Calculated properties

compound; case; theory; result
first intermediate in the aqueous cleavage of the Si-O bond of Si(OH)F2-OSiH3 (a cluster model of SiO2) by water (helped by H2PO4⁻); "3 further explicit waters, etchant at 1 mol/L, associative path; at this point: adduct"; ωB97M-V/SMD//B3LYP-D4; "Wiberg bond index (WBI) for the Si-O bond to the departing group 0.70; net atomic charge of the silicon centre from intrinsic atomic orbitals 1.98 e; IAO charge on the leaving O -1.03 e"
second TS in the aqueous Si-O bond-breaking reaction between H3PO4 and the Si(OH)2F-OSiH3 cluster model of SiO2; "3 further explicit waters, etchant at 1 mol/L, associative path; at this point: Si-O breaks and H transfer"; ωB97M-V/SMD//B3LYP-D4; "Wiberg bond index (WBI) for the Si-O bond to the departing group 0.20; net atomic charge of the silicon centre from intrinsic atomic orbitals 1.96 e; IAO charge on the leaving O -0.88 e"
the fourth transition state in the aqueous cleavage of the Si-O bond of Si(OSiH3)F2-OSiH3 (a cluster model of SiO2) by HO2⁻ (keeping its O-O bond); "3 further explicit waters, etchant at 1 mol/L, associative path; at this point: Si-O breaks"; ωB97M-V/SMD//B3LYP-D4; "Wiberg bond index (WBI) for the Si-O bond to the departing group 0.14; net atomic charge of the silicon centre from intrinsic atomic orbitals 1.91 e; IAO charge on the leaving O -0.88 e"
the first intermediate in the aqueous cleavage of the Si-O bond of Si(OH)2F-OSi(OH)3 (a cluster model of SiO2) by HF2⁻ with NH4⁺; "3 further explicit waters, etchant at 1 mol/L, its parts already together, associative path; at this point: adduct"; ωB97M-V/SMD//B3LYP-D4; "Wiberg bond index (WBI) for the Si-O bond to the departing group 0.67; net atomic charge of the silicon centre from intrinsic atomic orbitals 1.95 e; IAO charge on the leaving O -1.02 e"
second intermediate in the aqueous cleavage of the Si-O bond of Si(OH)2F-OSiH3 (a cluster model of SiO2) by water (helped by NH4⁺); "3 further explicit waters, etchant at 1 mol/L, associative path; at this point: adduct"; ωB97M-V/SMD//B3LYP-D4; "Wiberg bond index (WBI) for the Si-O bond to the departing group 0.63; net atomic charge of the silicon centre from intrinsic atomic orbitals 1.91 e; IAO charge on the leaving O -1.01 e"
the second intermediate in the aqueous cleavage of the Si-O bond of Si(OH)3-OSiF3 (a cluster model of SiO2) by water; "3 further explicit waters, in pure water, associative path; at this point: adduct"; ωB97M-V/SMD//B3LYP-D4; "Wiberg bond index (WBI) for the Si-O bond to the departing group 0.48; net atomic charge of the silicon centre from intrinsic atomic orbitals 1.88 e; IAO charge on the leaving O -1.04 e"
first activated complex in the rupture of the Si-O bond of the SiO2 model cluster Si(OH)3-OSi(OH)3 by the F⁻ anion in aqueous medium; "3 further explicit waters, etchant at 1 mol/L, associative path; at this point: Si-F forms"; ωB97M-V/SMD//B3LYP-D4; "Wiberg bond index (WBI) for the Si-O bond to the departing group 0.69; net atomic charge of the silicon centre from intrinsic atomic orbitals 1.91 e; IAO charge on the leaving O -1.03 e; Si-F WBO (bond being formed) 0.25"
second transition state in the aqueous cleavage of the Si-O bond of C8H24O4Si4 (SMILES C[Si]1(C)O[Si](C)(C)O[Si:1](C)(C)[O:2][Si](C)(C)O1, between its mapped atoms) by OH⁻; "3 further explicit waters, etchant at 1 mol/L, associative path; at this point: Si-O breaks"; ωB97M-V/SMD//B3LYP-D4; "Wiberg bond index (WBI) for the Si-O bond to the departing group 0.21; net atomic charge of the silicon centre from intrinsic atomic orbitals 1.67 e; IAO charge on the leaving O -1.02 e"
second transition state in the aqueous cleavage of the Si-O bond of Si(OSi(OH)3)2F-OSi(OH)3 (a cluster model of SiO2) by HF; "3 further explicit waters, etchant at 1 mol/L, associative path; at this point: H transfer"; ωB97M-V/SMD//B3LYP-D4; "Wiberg bond index (WBI) for the Si-O bond to the departing group 0.40; net atomic charge of the silicon centre from intrinsic atomic orbitals 1.99 e; IAO charge on the leaving O -0.92 e"
third transition state in the aqueous cleavage of the Si-O bond of SiF3-OSi(OSiH3)3 (a cluster model of SiO2) by F⁻; "3 further explicit waters, etchant at 1 mol/L, associative path; at this point: 3 H transfers"; ωB97M-V/SMD//B3LYP-D4; "Wiberg bond index (WBI) for the Si-O bond to the departing group 0.46; net atomic charge of the silicon centre from intrinsic atomic orbitals 1.96 e; IAO charge on the leaving O -0.98 e"
the second transition state in the aqueous cleavage of the Si-O bond of Si(OH)2F-OSiH3 (a cluster model of SiO2) by OH⁻; "no further explicit waters, etchant at 1 mol/L, associative path; at this point: Si-O breaks"; ωB97M-V/SMD//B3LYP-D4; "Wiberg bond index (WBI) for the Si-O bond to the departing group 0.12; net atomic charge of the silicon centre from intrinsic atomic orbitals 1.98 e; IAO charge on the leaving O -1.13 e"
the intermediate in the aqueous cleavage of the Si-O bond of Si(OH)2-O in the ring Si(OH)2O(SiH2O)4 (a cluster model of SiO2) by F⁻; "3 further explicit waters, etchant at 1 mol/L, associative path; at this point: adduct"; ωB97M-V/SMD//B3LYP-D4; "Wiberg bond index (WBI) for the Si-O bond to the departing group 0.53; net atomic charge of the silicon centre from intrinsic atomic orbitals 1.90 e; IAO charge on the leaving O -1.01 e; WBI(Si–F, new bond) 0.46"
the second transition state in the aqueous cleavage of the Si-O bond of SiF3-OSi(OH)F2 (a cluster model of SiO2) by HF with H3O⁺; "3 further explicit waters, etchant at 1 mol/L, its parts already together, associative path; at this point: Si-O forms"; ωB97M-V/SMD//B3LYP-D4; "Wiberg bond index (WBI) for the Si-O bond to the departing group 0.61; net atomic charge of the silicon centre from intrinsic atomic orbitals 2.05 e; IAO charge on the leaving O -1.02 e; Si-O WBO (bond being formed) 0.07"
fifth transition state in the aqueous cleavage of the Si-O bond of Si(NH2)3-OSiH3 (a cluster model of silicon oxynitride) by water (helped by H3PO4); "3 further explicit waters, etchant at 1 mol/L, associative path; at this point: Si-O forms and H transfer"; ωB97M-V/SMD//B3LYP-D4; "Wiberg bond index (WBI) for the Si-O bond to the departing group 0.70; net atomic charge of the silicon centre from intrinsic atomic orbitals 1.81 e; IAO charge on the leaving O -1.02 e; Si-O WBO (bond being formed) 0.08"
fourth transition state in the aqueous cleavage of the Si-O bond of SiF3-OSi(NH2)3 (a cluster model of silicon oxynitride) by HF with H3O⁺; "3 further explicit waters, etchant at 1 mol/L, its parts already together, associative path; at this point: Si-O breaks and H transfer"; ωB97M-V/SMD//B3LYP-D4; "Wiberg bond index (WBI) for the Si-O bond to the departing group 0.27; net atomic charge of the silicon centre from intrinsic atomic orbitals 1.99 e; IAO charge on the leaving O -0.88 e"
the third transition state in the aqueous cleavage of the Si-O bond of SiF2-O in the ring SiF2O(SiH2O)3 (a cluster model of SiO2) by HF; "3 further explicit waters, etchant at 1 mol/L, associative path; at this point: H transfer"; ωB97M-V/SMD//B3LYP-D4; "Wiberg bond index (WBI) for the Si-O bond to the departing group 0.59; net atomic charge of the silicon centre from intrinsic atomic orbitals 1.95 e; IAO charge on the leaving O -1.00 e"
intermediate IM2 in the attack of HF on Si(OSiH3)(OH)2-OSiH3 (a molecular model of SiO2) leading to Si–O cleavage in water; "1 further explicit water, etchant at 1 mol/L, associative path; at this point: adduct"; ωB97M-V/SMD//B3LYP-D4; "Wiberg bond index (WBI) for the Si-O bond to the departing group 0.34; net atomic charge of the silicon centre from intrinsic atomic orbitals 1.93 e; IAO charge on the leaving O -0.84 e; WBI(Si–F, new bond) 0.53"
third transition state in the aqueous cleavage of the Si-O bond of Si(OSiH3)(OH)2-OSiH3 (a cluster model of SiO2) by water (helped by H3PO4); "3 further explicit waters, etchant at 1 mol/L, associative path; at this point: Si-O breaks and H transfer"; ωB97M-V/SMD//B3LYP-D4; "Wiberg bond index (WBI) for the Si-O bond to the departing group 0.40; net atomic charge of the silicon centre from intrinsic atomic orbitals 1.87 e; IAO charge on the leaving O -0.91 e"
the first transition state in the aqueous cleavage of the Si-O bond of Si(OSi(OH)3)2(OH)-OSi(OH)3 (a cluster model of SiO2) by acid hydrolysis with H3O⁺; "3 further explicit waters, etchant at 1 mol/L, associative path; at this point: Si-O forms"; ωB97M-V/SMD//B3LYP-D4; "Wiberg bond index (WBI) for the Si-O bond to the departing group 0.60; net atomic charge of the silicon centre from intrinsic atomic orbitals 1.92 e; IAO charge on the leaving O -1.00 e; Si-O WBO (bond being formed) 0.20"
intermediate in the aqueous cleavage of the Si-O bond of Si(OSiH3)2(OH)-OSiH3 (a cluster model of SiO2) by F⁻ with NH4⁺; "3 further explicit waters, etchant at 1 mol/L, its parts already together, associative path; at this point: adduct"; ωB97M-V/SMD//B3LYP-D4; "Wiberg bond index (WBI) for the Si-O bond to the departing group 0.52; net atomic charge of the silicon centre from intrinsic atomic orbitals 1.89 e; IAO charge on the leaving O -1.01 e; WBI(Si–F, new bond) 0.48"
intermediate in the aqueous cleavage of the Si-O bond of SiH2(OSiH3)-OSiH3 (a cluster model of hydrogen silsesquioxane) by OH⁻; "3 further explicit waters, etchant at 1 mol/L, associative path; at this point: adduct"; ωB97M-V/SMD//B3LYP-D4; "Wiberg bond index (WBI) for the Si-O bond to the departing group 0.50; net atomic charge of the silicon centre from intrinsic atomic orbitals 1.32 e; IAO charge on the leaving O -1.02 e"
first intermediate in the aqueous cleavage of the Si-O bond of Si(OSi(OH)3)F2-OSi(OH)3 (a cluster model of SiO2) by F⁻; "3 further explicit waters, etchant at 1 mol/L, associative path; at this point: adduct"; ωB97M-V/SMD//B3LYP-D4; "Wiberg bond index (WBI) for the Si-O bond to the departing group 0.68; net atomic charge of the silicon centre from intrinsic atomic orbitals 2.01 e; IAO charge on the leaving O -1.02 e"
the first intermediate in the aqueous cleavage of the Si-O bond of Si(OH)2F-OSiH3 (a cluster model of SiO2) by acetic acid; "3 further explicit waters, etchant at 1 mol/L, associative path; at this point: adduct"; ωB97M-V/SMD//B3LYP-D4; "Wiberg bond index (WBI) for the Si-O bond to the departing group 0.68; net atomic charge of the silicon centre from intrinsic atomic orbitals 1.91 e; IAO charge on the leaving O -1.02 e"
intermediate IM2 in the attack of H3PO4 on Si(OH)2F-OSi(OH)3 (a molecular model of SiO2) leading to Si–O cleavage in water; "3 further explicit waters, etchant at 1 mol/L, associative path; at this point: adduct"; ωB97M-V/SMD//B3LYP-D4; "Wiberg bond index (WBI) for the Si-O bond to the departing group 0.38; net atomic charge of the silicon centre from intrinsic atomic orbitals 1.94 e; IAO charge on the leaving O -0.87 e"
second transition state in the aqueous cleavage of the Si-O bond of Si(OH)3-OAs(OH)2 (a cluster model of arsenic-doped oxide) by HF with H3O⁺; "3 further explicit waters, etchant at 1 mol/L, its parts already together, associative path; at this point: 2 H transfers"; ωB97M-V/SMD//B3LYP-D4; "Wiberg bond index (WBI) for the Si-O bond to the departing group 0.65; net atomic charge of the silicon centre from intrinsic atomic orbitals 1.89 e; IAO charge on the leaving O -0.94 e"
intermediate in the aqueous cleavage of the Si-O bond of Si(CH3)3-OSi(OH)3 (a cluster model of a silylated oxide or low-k film) by F⁻; "3 further explicit waters, etchant at 1 mol/L, associative path; at this point: adduct"; ωB97M-V/SMD//B3LYP-D4; "Wiberg bond index (WBI) for the Si-O bond to the departing group 0.38; net atomic charge of the silicon centre from intrinsic atomic orbitals 1.58 e; IAO charge on the leaving O -1.03 e; WBI(Si–F, new bond) 0.41"
the fourth transition state in the aqueous cleavage of the Si-O bond of SiF3-OSi(OH)3 (a cluster model of SiO2) by water (helped by ethylenediamine); "3 further explicit waters, etchant at 1 mol/L, associative path; at this point: Si-O breaks and H transfer"; ωB97M-V/SMD//B3LYP-D4; "Wiberg bond index (WBI) for the Si-O bond to the departing group 0.17; net atomic charge of the silicon centre from intrinsic atomic orbitals 1.96 e; IAO charge on the leaving O -0.90 e"
second transition state in the aqueous cleavage of the Si-O bond of SiF3-OSi(NH2)3 (a cluster model of silicon oxynitride) by F⁻; "3 further explicit waters, etchant at 1 mol/L, associative path; at this point: Si-O forms"; ωB97M-V/SMD//B3LYP-D4; "Wiberg bond index (WBI) for the Si-O bond to the departing group 0.66; net atomic charge of the silicon centre from intrinsic atomic orbitals 2.02 e; IAO charge on the leaving O -1.02 e; Si-O WBO (bond being formed) 0.09"
second transition state in the aqueous cleavage of the Si-O bond of Si(OH)2-O in the ring Si(OH)2O(Si(OH)2O)3 (a cluster model of SiO2) by OH⁻; "3 further explicit waters, etchant at 1 mol/L, associative path; at this point: Si-O breaks"; ωB97M-V/SMD//B3LYP-D4; "Wiberg bond index (WBI) for the Si-O bond to the departing group 0.24; net atomic charge of the silicon centre from intrinsic atomic orbitals 1.90 e; IAO charge on the leaving O -1.05 e"
second transition state in the aqueous cleavage of the Si-O bond of Si(OSiH3)F2-OSiH3 (a cluster model of SiO2) by HF with H3PO4; "3 further explicit waters, etchant at 1 mol/L, its parts already together, associative path; at this point: H transfer"; ωB97M-V/SMD//B3LYP-D4; "Wiberg bond index (WBI) for the Si-O bond to the departing group 0.46; net atomic charge of the silicon centre from intrinsic atomic orbitals 2.02 e; IAO charge on the leaving O -0.90 e"
first transition state in the aqueous cleavage of the Si-O bond of Si-OH at a corner of the cage Si4O6, whose other corners bear H (a cluster model of SiO2) by F⁻; "3 further explicit waters, etchant at 1 mol/L, associative path; at this point: Si-F forms"; ωB97M-V/SMD//B3LYP-D4; "Wiberg bond index (WBI) for the Si-O bond to the departing group 0.82; net atomic charge of the silicon centre from intrinsic atomic orbitals 1.91 e; IAO charge on the leaving O -0.89 e; Si-F WBO (bond being formed) 0.14"
aqueous Si(CH3)2(CH2OC(O)(C(CH3)(=CH2)))-OCH3; bond at the dash intact, prior to any attack; ωB97M-V/SMD//B3LYP-D4; "Wiberg bond index (WBI) for the Si-O bond to the departing group 0.74; net atomic charge of the silicon centre from intrinsic atomic orbitals 1.57 e; IAO charge on the leaving O -0.75 e; ε_HOMO -9.614 eV; LUMO energy (may be a diffuse state) 0.782 eV"